Simulation summary

amorphous In-Ga-Zn-O (In:Ga:Zn = 3:1:2), In atom (bonded to 5 O and 1 H; to 6 O without the defect; 2.34 Å from the defect) at an O vacancy holding one H (charge +1; as H on metal; the missing O was bonded to 4 In; nearest metals In at 2.0 Å, In at 2.3 Å, In at 2.4 Å, In at 2.4 Å and In at 3.4 Å)
functional: HSE06 on r2SCAN geometries
remark: such values missed their lab check, which had only other elements; a learned potential made the glass; the structure isn't a minimum in HSE06; includes a lasting rearrangement of the glass
C_Q(¹¹⁵In): 160 MHz

low-density amorphous structure of InGaZnO4 at 5.53 grams per cubic centimetre, In atom (bonded to 6 O; 3.18 Å from the defect) at interstitial H (charge -1; as H on metal; nearest metals Zn at 1.6 Å, Zn at 1.7 Å, In at 3.2 Å, In at 3.4 Å and Zn at 3.4 Å)
functional: r2SCAN
remark: such values missed their lab check, which had only other elements; a learned potential made the glass; usually not the lowest form at this charge
C_Q(¹¹⁵In): 267 MHz
quadrupole asymmetry parameter η: 0.39

In-Ga-O in the amorphous phase (In:Ga at. ratio 2:1), In atom (bonded to 6 O; 3.86 Å from the defect) at interstitial H (charge -1; as H on metal; nearest metals In at 1.9 Å, In at 1.9 Å, In at 2.8 Å, In at 3.0 Å and In at 3.3 Å)
functional: r2SCAN
remark: such values missed their lab check, which had only other elements; a learned potential made the glass; usually not the lowest form at this charge; includes a lasting rearrangement of the glass
C_Q(¹¹⁵In): -180 MHz
quadrupole asymmetry parameter η: 0.82

amorphous In-Ga-Zn-O (In:Ga:Zn = 2:1:2), In atom (bonded to 5 O at 2.07 to 2.32 Å), quenched structure 1, no defects
functional: LAK on r2SCAN geometries
remark: such values missed their lab check, which had only other elements; a learned potential made the glass
C_Q(¹¹⁵In): 246 MHz

amorphous In-Ga-Zn oxide (In:Ga:Zn = 3:1:1), In atom (bonded to 5 O; to 6 O without the defect; 2.47 Å from the defect) at an O vacancy (charge +2; the missing O was bonded to 3 In and 1 Ga; nearest metals Ga at 2.1 Å, In at 2.5 Å, In at 2.5 Å, In at 2.7 Å and In at 3.3 Å)
functional: LAK on r2SCAN geometries
remark: such values missed their lab check, which had only other elements; a learned potential made the glass
C_Q(¹¹⁵In): -191 MHz

amorphous In-Ga-Zn-O (In:Ga:Zn = 5:1:6), In atom (bonded to 5 O and 1 H; to 6 O without the defect; 2.08 Å from the defect) at an O vacancy holding one H (charge -1; as H on metal; the missing O was bonded to 3 In; nearest metals In at 1.9 Å, In at 2.2 Å, In at 2.4 Å, In at 2.5 Å and Ga at 3.6 Å)
functional: r2SCAN
remark: such values missed their lab check, which had only other elements; a learned potential made the glass; it may ionize in a larger cell; metals trap two of the electrons, and in HSE06 such forms are almost never as stable as charge +1; includes a lasting rearrangement of the glass
C_Q(¹¹⁵In): 243 MHz
quadrupole asymmetry parameter η: 0.89

amorphous In-Ga-Zn-O (In:Ga:Zn = 5:1:3), In atom (bonded to 6 O; 3.93 Å from the defect) at an O vacancy (charge +2; the missing O was bonded to 4 In; nearest metals In at 2.2 Å, In at 2.4 Å, In at 2.4 Å, In at 2.4 Å and Zn at 3.6 Å)
functional: HSE06 on r2SCAN geometries
remark: such values missed their lab check, which had only other elements; a learned potential made the glass
C_Q(¹¹⁵In): 107 MHz

amorphous In-Zn oxide (In:Zn = 1:3), In atom (bonded to 6 O at 2.09 to 2.44 Å), defect-free, quenched sample 4
functional: r2SCAN
remark: such values missed their lab check, which had only other elements; a learned potential made the glass; the sign means little, as η is near 1
C_Q(¹¹⁵In): -197 MHz
quadrupole asymmetry parameter η: 0.95